PBEsol gives Al4Fe3Mn2 in P-3m1, no. 164 a volume of 11.8 A^3/atom. strained cells' stresses (r2SCAN) gives Al2Ag2TeS3 in C2, no. 5 a longitudinal modulus C_L as entered in AMSET of 85 GPa. r2SCAN+rVV10 gives the Ge2Te3(10-12) surface in P-31m, no. 162 a surface energy γ of 0.29 J/m². r2SCAN+U predicts that o-lithium manganese(III) oxide has a theoretical density of 4.23 g/cm^3 and an E_compound − E_competing phases of 10 meV atom⁻¹. Measurements on it find a density of 4.2 g/cm³ (orthorhombic). r2SCAN+rVV10 predicts that spinel tricobalt tetrasulfide has a maximum local moment m_max of 1.97 μ_B, a saturation magnetization of 0.00 T and an energetic preference for ferromagnetism over the lowest-lying alternative ordering of -137 meV per magnetic atom. an optimally tuned hybrid with spin-orbit coupling predicts that CuBeGaSe3 in Cm has a theoretical band gap of 1.99 eV. r2SCAN gives the TaHf2Ge2(111) surface in P4/mbm, no. 127 a work function φ of 4.26 eV. r2SCAN predicts that GaSrGe in P6_3/mmc, no. 194 has an electrical resistivity due to phonon scattering at 300 K in the direction of highest conductivity (r²SCAN plus any spin-orbit coupling correction) of 72.91 uOhm cm. Boltzmann equation in r2SCAN predicts that HgCd5O6 in C2/m has an average frequency-normalised phonon broadening at 300 K at the r2SCAN level of 7.7 %. HSE06 predicts that NaV3O7 in Pmmn has an enthalpy of formation of -2.50 eV per atom. r2SCAN predicts that the (010) surface of Sc3PS2 in Immm has a surface energy γ of 0.73 J/m². HSE06 gives SrSmFeO4 in I4mm (remark: 4f levels left out) a theoretical band gap of 3.61 eV. r2SCAN with the coupling to phonons gives Sc4S3 in R-3m, no. 166 (spin-orbit: if heavy) a r2SCAN electronic specific heat coefficient γ, including any spin-orbit correction of 9.68 mJ/(mol K²). r2SCAN gives Ho2Pt2O7 in Fd-3m a lattice thermal conductivity κ_a at 300 K from r2SCAN BTE calculations of 17.19 W/(m·K), a component of the lattice thermal conductivity tensor along b at 300 K (DFT-r2SCAN, BTE) of 17.19 W/(m·K), a phonon thermal conductivity along the c axis at 300 K from r2SCAN Boltzmann transport calculations of 17.19 W/(m·K), a κ-weighted median phonon MFP (r2SCAN, BTE, 300 K) of 199.0 nm, an average lattice thermal conductivity κ_L at 300 K without isotope scattering (Boltzmann transport equation, r2SCAN) of 17.22 W/(m·K) and a relative weight of four-phonon processes in the scattering of heat-conducting phonons at 300 K (r2SCAN Boltzmann transport) of 5.0 %. r2SCAN gives Ti5Se4 in I4/m (remark: the magnetic order is undecided) a magnetic moment of 0.00 μB/atom. r2SCAN predicts that ZnCu4Y in P-6m2, no. 187 has a theoretical density of 7.57 g/cm^3, an E_compound − E_competing phases of 24 meV atom⁻¹, a cohesive energy of the solid of 3.75 eV per atom and a DOS(E_F) of 0.56 per eV per atom.